Simulation summary

orthorhombic BaF2, (0 0 1)-oriented surface, 16.0 Å thick film by PBEsol => VBM depth below vacuum 6.81 eV
Sc4AlGaN6 (scandium aluminum gallium nitride) (#12) by PBEsol => compression modulus 217 GPa